DFT results

formula; case; method; remark; result
low-density a-InGaZnO4 (ρ = 5.53 g/cm³); "O atom (bonded to 1 In, 1 Ga and 1 Zn; 2.05 Å from the defect) at interstitial H (charge +1; as a hydroxyl; nearest metals Ga at 2.4 Å, In at 2.7 Å, Ga at 2.8 Å, Zn at 2.9 Å and In at 3.5 Å)"; DFT (r2SCAN); "such values missed their lab check; a learned potential made the glass; the sign means little, as η is near 1"; "electric quadrupole coupling constant C_Q of the O-17 nucleus -4.00 MHz; quadrupole asymmetry parameter η 0.99"
amorphous In-Ga-Zn oxide (In:Ga:Zn = 5:1:3); "In atom (bonded to 4 O; to 5 O without the defect; 3.86 Å from the defect) at an O vacancy holding one H (charge -1; as H on metal; the missing O was bonded to 3 In and 1 Zn; nearest metals In at 1.9 Å, Zn at 2.3 Å, In at 2.3 Å, In at 2.5 Å and In at 3.7 Å)"; LAK on r²SCAN geometries; "such values missed their lab check, which had only other elements; a learned potential made the glass; it may ionize in a larger cell; metals trap two of the electrons, and in HSE06 such forms are almost never as stable as charge +1"; ¹¹⁵In nuclear quadrupole coupling constant (C_Q) 281 MHz
reaction Al(CH3CH(CH2)CH3)* → Al* + CH3CH(CH2)CH3* on Al3Ti(110); -; non-spin-polarized r²SCAN+rVV10//rev-vdW-DF2; "the same calculation in rev-vdW-DF2 missed its lab check; these minima needn't be the lowest"; "forward reaction barrier relative to the local minimum directly before the TS 1.175 eV; reverse activation energy relative to the adjacent product-side local minimum 0.668 eV"
solid In(C9H11F6N2O)(Me)2 (C9H11F6N2O has SMILES CN(C)CCN=C(C=C([O-])C(F)(F)F)C(F)(F)F); P21/c molecular crystal, primitive cell of 4 formula units, disorder represented by an ordered model; rev-vdW-DF2; -; "average indium–oxygen bond length 2.323 Å; average indium–nitrogen bond length 2.404 Å; average indium–carbon bond length 2.171 Å; minimum intermolecular O–H distance 2.45 Å; minimum intermolecular F–H distance 2.43 Å; minimum intermolecular F–C distance 3.04 Å"
a-SiO2 terminated by OH at an areal density of 4.1 nm⁻²; "band of the skeletal bend at CH bonded to two C and Hf (mixed with the skeletal bend at Hf bonded to five C, two N and O; bend of CH bonded to two C and Hf; the higher in wavenumber of 2 such; 2 modes per cell) at the reacting site before the step O-H* + O-Hf(C5H5)(NMe2)2* → (O)2Hf(C5H5)(NMe2)* + HNMe2 (earlier: HfCp(NMe2)3 binds at O-H and loses NMe2 as HNMe2), computational cell 1.5 nm² in area"; rev-vdW-DF2; "not checked against measurements; one small patch, and a learned potential made the glass"; infrared band strength per cell for out-of-plane polarisation 0.0 km/mol
amorphous oxide of In and Zn in the atomic ratio 1:1; "Zn atom (neighbours O at 1.93, 1.96 and 1.97 Å; nearest metal In at 3.07 Å; 1.89 Å from the defect) at an O vacancy (charge +1; the missing O was bonded to 2 In and 3 Zn; nearest metals Zn at 1.9 Å, In at 2.2 Å, Zn at 2.4 Å, Zn at 2.6 Å and In at 2.6 Å)"; LAK on r²SCAN geometries; "a learned potential made the glass; it may ionize in a larger cell; this form is never the stable one in HSE06"; "s-channel spin population in the atom's projector augmented-wave sphere 0.030 electrons; α minus β p-electron population in the atom's PAW sphere 0.042 electrons; atomic d spin population ρ_d within the PAW radius 0.012 electrons"
antipolar orthorhombic (Pbca) ZrO2; clamped to the polar phase's (001) plane at 0% biaxial strain, in its own lowest orientation; DFT (r2SCAN); not checked against measurements; total energy difference with respect to the Pca2_1 ferroelectric film -8.9 meV per formula unit
a-TiO2 with an OH site density of 4.1 sites/nm²; "tricarbonyl(trimethylenemethane)ruthenium adsorbed on a full inhibitor layer of pyridine (bound by pyridine + H* → C5H6N*; 1.4 per nm²), 1.46 nm² periodic slab, gas held at 10 Pa"; transition-state theory on HSE06-D3(BJ)//r²SCAN+rVV10; "not checked against measurements; one patch of a glass that a learned potential made; the reference layer relaxed to a lower form; with estimated vibrations"; log10(equilibrium coverage) of the molecularly adsorbed species at 250 °C, as a fraction of sites and with reactions neglected -6.4